Within HSE06, a neutral Lu vacancy (site 2 of 2) in Lu2TaNbO8 in P2 (24-atom cell, from the pure elements) is found to have a defect formation enthalpy ΔHf of 15.24 eV.
A silicon substitutional on germanium (site 2 of 2) in ordered Sn0.25Ge0.75Se2 in C2 (dopant: Si, 8.33%) was studied in HSE06, where its theoretical largest Eg near the Fermi energy equals 2.556 eV and its theoretical HOMO-LUMO gap equals 2.556 eV.
Within HSEsol, a silver substitutional on iridium in Ir4Cu in I4/m (dopant: Ag, 6.25%) (remark: doubtful: the k-mesh, or the interpolation on it, may be too coarse) is found to have a DOS near EF (about ±0.4 eV) of 0.567 states/eV per atom.
Within LDA, gittinsite (CaZrSi2O7) is found to have a theoretical largest Eg near the Fermi energy of 4.648 eV and a theoretical HOMO-LUMO gap of 4.648 eV.
Within HSE06, In4N3As in Pmm2 is found to have a DOS near EF (about ±0.4 eV) of 0.055 states/eV per atom.
A nitrogen substitutional on tellurium (next to 3 Sb) in BiSb2Te3 in P-3m1 (1 out of 18) was studied in r²SCAN+D3(BJ) (remark: doubtful), where its substitution energy equals 2.35 eV.
Within r2SCAN, the (1 1 1) facet of NpH2 (neptunium dihydride) in Fm-3m (8.9 Å slab) (remark: not the ground state) is found to have a DOS near EF (about ±0.2 eV) of 0.623 states/eV per atom, a spin polarization around the Fermi energy of 73.15 % and a largest local spin magnetic moment μ_spin of 3.215 Bohr magnetons.
Within PBEsol, the (110) surface of PtAu4Ag4 in I4/mmm (12.1 Å film) is found to have an electron work function of 4.90 eV.
Si8Ge5CSn2 in Pm was studied in HSE06, where its theoretical electronic band gap equals 0.00 eV.
Within OFR2, TaRh2 in Cmmm is found to have a DOS near EF (about ±0.2 eV) of 0.488 states/eV per atom.
an Ag3CuAl2(1 1 0) slab in P4mm (6.4 Å slab) was studied in GAM (remark: doubtful: it includes the strain energy of another functional's geometry), where its surface energy γ equals 1.17 J/m2.
A sheet of Ta5Te2 in I4/mmm (1 layer) was studied in PET-OMAD-S (machine-learned potential) (remark: doubtful: it includes the strain energy of another functional's geometry), where its ΔHf equals -0.18 eV atom⁻¹.